| compound | symmetry | system | theory | remark | result | observed |
|---|---|---|---|---|---|---|
| monoclinic ordered HfS$_{0.5}$Se$_{1.5}$ | Pm, #6 | 2D sheet, 1 layer | r²SCAN+D3(BJ) | - | mean electron mass 0.38 m_e | - |
| ZrSnSe$_{4}$ | - | $\mathrm{In_{Sn}}$ center in a sheet, 1 in 6 | PET-MAD-S 1.6 (machine-learned potential) | - | substitution energy 0.09 eV | - |
| monoclinic Y$_{2}$Sc$_{3}$AlN$_{6}$ | C2/m, #12 | - | rVV10 | doubtful: it includes the strain energy of another functional's geometry | energy of formation -1.72 eV/atom | - |
| CsCl-type LiAg | Pm$\bar{3}$m, #221 | - | r2SCAN | - | lattice constant a 3.141 Å; density 6.152 g/cm³; mean distance to the nearest neighbour 2.720 Å; shortest distance between two atoms 2.720 Å | a = 3.174 Å (cubic), density = 5.99 g/cm³ (CsCl type) |
| ScIn3Al2N6 | Cm | neutral N interstitial, 36-atom cell | PBE | - | calculated widest gap near the Fermi level 0.501 eV; calculated gap between filled and empty levels 0.501 eV | - |
| tetragonal Sc$_{2}$Ni$_{2}$Sn (1 0 0) surface | P4/mbm, #127 | 3.5 Å film | LDA | - | surface energy 1.73 J/m2 | - |
| trigonal W$_{2}$Mo$_{2}$SSe$_{7}$ | P3m1, #156 | neutral $\mathrm{S_{W}}$ center (next to 3 S and 3 Se), 36-atom cell, from the pure elements | PBE+D3(BJ) | - | defect formation energy 4.65 eV | - |
| IrPtGe2 | Pmn21 | (100) surface, 3.7 Å film | PBEsol | - | density of states within about 0.2 eV of the Fermi level 0.710 states/eV per atom | - |
| triclinic Hf$_{3}$Zr$_{4}$N$_{7}$ | P$\bar{1}$, #2 | - | PBE | - | density of states within about 0.4 eV of the Fermi level 0.326 states/eV per atom | - |
| trigonal SbBN$_{2}$ | P3m1, #156 | - | rev-vdW-DF2 | doubtful: the average over energy may be far from the value at the Fermi level itself, and can even change the other way | density of states within about 0.4 eV of the Fermi level 0.026 states/eV per atom | - |
| rhombohedral ordered In$_{0.6}$Al$_{0.4}$N | R3m, #160 | $\mathrm{Pb_{In}}$ center (site 2 of 3), 1 in 12 | AM05 | doubtful: it includes the strain energy of another functional's geometry | substitution energy 2.22 eV | - |
| Zr3CN | R3c | - | PET-OMat-S (machine-learned potential) | - | bulk modulus 176 GPa | - |
| monoclinic Ni$_{3}$Te$_{2}$ | P2$_{1}$/m, #11 | - | LDA | - | density of states within about 0.2 eV of the Fermi level 0.908 states/eV per atom | - |
| cubic ordered Mg$_{0.75}$Zn$_{0.25}$O | Pm$\bar{3}$m, #221 | - | rigid-ion Morse (force field) | - | energy of mixing from MgO and ZnO in the Fm-3m structure 2.530 meV/atom | - |
| YInP2 | R-3m | - | PBE | without LO-TO splitting | top optical phonon 287 cm-1 | - |
| trigonal CuGaSe$_{2}$ | P3m1, #156 | $\mathrm{Al_{Ga}}$ center, 1 in 9 | PBE+D3(BJ) | doubtful: it includes the strain energy of another functional's geometry | substitution energy -0.46 eV | - |